crystal	space group	case	method	remark	result
Mg2Y3Au3Zn	Cm	neutral Au vacancy (next to 2 Mg, 6 Y and 1 Zn), 27-atom cell, from the pure elements	SevenNet-l3i5 (machine-learned potential)	-	defect formation energy 2.19 eV
In3GaSe2S2	P3m1	Al substituting for In (site 4 of 6), 1 in 18	r2SCAN+D3(BJ)	-	substitution energy E_sub -0.64 eV
Ta2Nb2CrN5(110) slab	I4mm	slab thickness = 4.3 Å	GGA-PBEsol	not the ground state	electronic density of states near the Fermi level (within about 0.2 eV) 0.547 states/eV per atom; spin polarisation in the vicinity of the Fermi level -0.60 %; maximum local spin moment 1.101 μB
zinc-blende MnSe	F-43m	-	HSE03	-	maximum local spin moment 4.551 μB
Y2LuScO6	P-6m2	S dopant on an O site (S_O) (next to 3 Lu), site fraction 1/18	r2SCAN+rVV10	doubtful: it includes the strain energy of another functional's geometry	substitution energy E_sub 4.50 eV
CuZr2Sb3	P-4m2	neutral Zr-site vacancy (V_Zr), calculated in a cell of 24 atoms	r²SCAN	-	electronic density of states near the Fermi level (within about 0.4 eV) 0.504 states/eV per atom
Al4NP3	R3m	Si dopant on a P site (Si_P) (site 3 of 3), site fraction 1/12	r2SCAN+rVV10	doubtful: the moment doesn't fit the electron count, so bands are partly filled on this k-mesh	net spin magnetisation per cell 0.556 μB; maximum local spin moment 0.152 μB
HfZr2S6	P-31m	-	HSEsol	-	computed lowest direct bandgap 2.407 eV
Pd6AlCd	P4/mmm	-	r²SCAN	doubtful: the cell and its end members may not have kept one structure	alloy formation enthalpy from the Pm-3m parent compounds Pd3Cd and Pd3Al 5.144 meV per atom
MnWIr6	P-6m2	-	GGA-PBEsol	not the ground state	bulk modulus B0 350 GPa
Fe4Ir	I4/m	-	r²SCAN	-	net magnetic moment μ 2.34 μB/atom
La2Au4Al3Si	P-4m2	Zn dopant on an Au site (Zn_Au) (site 1 of 3), site fraction 1/16	r2SCAN+D3(BJ)-ATM+SOC	-	electronic density of states near the Fermi level (within about 0.4 eV) 0.443 states/eV per atom
LaSc2BiO6	Pmm2	Pb dopant on a Bi site (Pb_Bi), site fraction 1/4	PET-OMat-S (machine-learned potential)	-	substitution energy E_sub 0.76 eV
TlGeVCl6	P312	-	r²SCAN	-	elastic constant C11 33.68 GPa; elastic constant C12 29.94 GPa; elastic constant C13 14.03 GPa; elastic constant C33 19.75 GPa
Mg3Sc3Pd2Au(10-10) slab	P-62m	slab thickness = 12.4 Å	GGA-PBEsol	-	specific surface energy 1.27 J m⁻²
IrAsTe(001) slab	P2_13	slab thickness = 6.2 Å	HSE	-	computed lowest direct bandgap 0.977 eV
Ti2Ta2CoAl7	Imm2	neutral Ti-site vacancy (V_Ti) (site 1 of 2), supercell size: 24 atoms, reference: pure elements	PET-OMat-S (machine-learned potential)	-	defect formation energy 2.13 eV
ScAuAl	P-62c	-	GGA-PBEsol	-	electronic density of states near the Fermi level (within about 0.4 eV) 0.460 states/eV per atom
TiAlN2	R-3m	(11-20) surface, 8.7 Å film	LDA	-	computed band gap 0.00 eV
La2Pd2Al3GaGe2	C2	-	mBEEF	doubtful: it includes the strain energy of another functional's geometry	enthalpy of formation -0.81 eV atom⁻¹
Fe6Al3InSi6	P1	-	r²SCAN	-	computed band gap 0.33 eV
GeO	-	S dopant on an O site (S_O) in a sheet, site fraction 1/16	r²SCAN	-	cell length a 2.995 angstrom; unit-cell parameter b 4.349 angstrom; thickness d from the bottommost to the topmost atom 2.630 angstrom; mean distance between the dopant and its 3 nearest neighbours 2.370 angstrom; areal strain based on area per atom 1.568 %
Sc5SnBi4	I4/m	Pb dopant on a Bi site (Pb_Bi), site fraction 1/12	LDA	-	electronic density of states near the Fermi level (within about 0.4 eV) 0.440 states/eV per atom
ZrNbFe2AsP	Pmn2_1	-	PET-OMat-S (machine-learned potential)	-	Voigt–Reuss–Hill shear modulus 98.00 GPa; Hill Young's modulus EH 252.8 GPa; highest phonon frequency at q = 0 for the cell used in the calculation 383.1 cm-1; alloy formation enthalpy from the Pmn21 parent compounds ZrNbFe2P2 and ZrNbFe2As2 8.405 meV per atom; isotropic Poisson ratio (VRH) 0.290; longitudinal wave velocity of the polycrystalline aggregate 6.465 km/s